Calculated properties

- monoclinic (P21/c) Hf0.5Zr0.5O2 with Ge on 6.25% of the cation sites, clamped to the polar phase's (001) plane at +3% biaxial strain, in its own lowest orientation, one quasi-random Hf15Zr15Ge2O64 cell: r²SCAN (remark: not checked against measurements) average clamped static dielectric constant 19.1, clamped static ε⊥ with the long axis and the twofold axis in-plane 20.9, mean electronic dielectric constant 4.65, smallest eigenvalue of the static εr tensor at zero strain change 16.4, intermediate principal value of the clamped static dielectric tensor 20.0, maximum principal static dielectric constant, strain-clamped 21.1
- (Ga, Nb) co-doped monoclinic HfO₂ (P21/c) with 12.5% Ga and 12.5% Nb on the cation sites, fully relaxed Hf₂₄Ga₄Nb₄O₆₄ supercell, one special quasi-random structure: HSE average clamped static dielectric constant 19.4, smallest eigenvalue of the static εr tensor at zero strain change 16.2, intermediate principal value of the clamped static dielectric tensor 20.0, maximum principal static dielectric constant, strain-clamped 21.9
- m-phase Hf₀.₅Zr₀.₅O₂ (P21/c) with a titanium content of 12.5% of all cations, Hf₁₄Zr₁₄Ti₄O₆₄ SQS supercell, one configuration, matched to the polar phase's (001) plane at 0% biaxial strain, own lowest-energy orientation: r2SCAN+rVV10 (remark: not checked against measurements) average clamped static dielectric constant 21.3, static permittivity normal to the film at fixed strain, with its long axis along the film's normal and its twofold axis in the film's plane 16.9, mean electronic dielectric constant 5.01, smallest eigenvalue of the static εr tensor at zero strain change 16.3, intermediate principal value of the clamped static dielectric tensor 23.3, maximum principal static dielectric constant, strain-clamped 24.2
- tetragonal HfO₂ in P42/nmc with Gd at 6.25% and Sc at 6.25% of the cation sites and O vacancies at 3.12% of the O sites for charge neutrality, fully relaxed Hf₂₈Gd₂Sc₂O₆₂ supercell, one special quasi-random structure: r2SCAN+rVV10 (remark: this method missed its lab check; the tetragonal cell is distorted, and is tetragonal only on average) average clamped static dielectric constant 25.5, smallest eigenvalue of the static εr tensor at zero strain change 21.6, intermediate principal value of the clamped static dielectric tensor 25.7, maximum principal static dielectric constant, strain-clamped 29.1